First-principles data

Formula & Space group & System & Theory & Remark & Electrical resistivity at 300 K [μΩ cm] & experiment \\
\hline
MgSc2N & R-3m & - & r2SCAN & - & 35 & - \\
AlB2-type ZrB2 & P6/mmm & - & PBEsol & - & 5 & resistivity 9.2 μΩ cm (hexagonal) \\
lanthanum aluminum silicide (La$_{2}$AlSi$_{2}$) & Immm & fixed La$_{2}$InSi$_{2}$ cell & r2SCAN & - & 81 & - \\
TaRuRhNi intermetallic & Pmmm & - & PBEsol & - & 15 & - \\
Sc$_{2}$Zr$_{2}$Cu intermetallic & I4/mmm & fixed Sc$_{2}$Zr$_{2}$Ag cell & r2SCAN & doubtful & 143 & - \\
Lu3As2S & P-3m1 & - & PBEsol & - & 19 & - \\
magnesium gold gallium germanide (Mg$_{3}$AuGa$_{3}$Ge$_{2}$) & P-62m & - & r2SCAN & - & 24 & - \\
h-ZrRuP & P-62m & - & PBEsol & doubtful & 161 & - \\
TiRu$_{6}$Rh intermetallic & Fm-3m & - & PBEsol & - & 11 & - \\
PdAuAg & I4mm & - & r2SCAN & - & 2 & - \\
TiTaRe$_{2}$Mo$_{4}$ intermetallic & R-3m & - & PBEsol & - & 6 & - \\
LaZnAl3 & I-4m2 & - & PBEsol & - & 26 & - \\
AgNiIn3 & P3m1 & - & PBEsol & - & 11 & - \\
lanthanum nickel ruthenium silicide (LaNiRuSi$_{2}$) & I-4m2 & - & PBEsol & - & 20 & - \\
MoRu$_{2}$ intermetallic & P6$_{3}$/mmc & - & r2SCAN & - & 17 & - \\
Ag2CuZn & P4mm & on the lattice of Ir2CuZn & PBEsol & - & 3 & - \\